We ran PET-OMat-S (machine-learned potential) on Ag substituting for Mo in TiWMo2Si8 (space group P4/mmm) (1 in 8) and found that its substitution energy E$_{sub}$ is 3.91 eV.

We ran DFT-r2SCAN on Zr$_{\mathrm{Hf}}$ in Pt$_{9}$TaHf$_{2}$ (space group #123) (1 in 4) and found that its substitution energy E$_{sub}$ is 0.14 eV.

When Nb substituting for Ta (site 2 of 3) in Ta5Rh (space group P4/mmm) (1 in 20) is calculated with DFT-PBEsol, the substitution energy E$_{sub}$ is 0.09 eV.

When Ir$_{\mathrm{P}}$ in silver tetrathiophosphate (space group #31) (1 in 4) is calculated with OFR2 (remark: doubtful: it includes the strain energy of another functional's geometry), the substitution energy E$_{sub}$ is 1.69 eV.

When Ni$_{\mathrm{Ir}}$ in IrTaHf$_{2}$ (space group #123) (1 in 8) is calculated with MACE-MPA-0 (machine-learned potential), the substitution energy E$_{sub}$ is 0.97 eV.

We ran PBEsol+D3(BJ) on Sn substituting for Al (site 1 of 2) in In2GaAl3Sb6 (space group Pmm2) (1 in 6) (remark: doubtful: it includes the strain energy of another functional's geometry) and found that its substitution energy E$_{sub}$ is 0.69 eV.

When Mn$_{\mathrm{Nb}}$ in Cu$_{4}$PdNb (space group #216) (1 in 4) is calculated with DFT-r2SCAN, the substitution energy E$_{sub}$ is -0.15 eV.

When F$_{\mathrm{O}}$ (site 3 of 4) in ordered Mg$_{0.5}$Zn$_{0.5}$O (space group #65) (1 in 12) is calculated with DFT-r2SCAN, the substitution energy E$_{sub}$ is 1.35 eV.

When Co$_{\mathrm{Rh}}$ (12-fold site) in Ga$_{4}$CuRh$_{3}$ (space group #12) (1 in 12) is calculated with MACE-MPA-0 (machine-learned potential) (remark: doubtful: it relaxed to a cell whose proportions differ from the given one's by over 8%), the substitution energy E$_{sub}$ is 0.81 eV.

We ran r²SCAN+rVV10 on Bi$_{\mathrm{Y}}$ in beta-YDS (space group #12) (1 in 6) and found that its substitution energy E$_{sub}$ is 6.91 eV.

When Pb substituting for V (site 1 of 2) in V2CrGaO6 (space group R3) (1 in 8) is calculated with BLYP (remark: doubtful: it includes the strain energy of another functional's geometry), the substitution energy E$_{sub}$ is 4.96 eV.

When Cl$_{\mathrm{Se}}$ (site 2 of 3) in NiPd$_{3}$Se$_{8}$ (space group #12) (1 in 24) is calculated with r²SCAN+rVV10, the substitution energy E$_{sub}$ is -0.38 eV.

When S$_{\mathrm{O}}$ in quadruple perovskite Cu$_{3}$Ru$_{4}$LaO$_{12}$ (1 in 24) is calculated with DFT-PBEsol, the substitution energy E$_{sub}$ is 2.21 eV.

We ran PET-OMAD-S (machine-learned potential) on Ge$_{\mathrm{P}}$ in In$_{4}$PAs$_{2}$Sb (space group #115) (1 in 4) and found that its substitution energy E$_{sub}$ is 0.95 eV.

When Co$_{\mathrm{Cr}}$ in Pd$_{6}$MnCr (space group #123) (1 in 4) is calculated with N12 (remark: doubtful: it includes the strain energy of another functional's geometry), the substitution energy E$_{sub}$ is 0.28 eV.

When Pt substituting for Mg in MgAl2O4 spinel (space group Fd-3m) (1 in 8) is calculated with DFT-r2SCAN (remark: doubtful: the run may have ended in a false, metastable or unconverged electronic or spin state), the substitution energy E$_{sub}$ is 9.15 eV.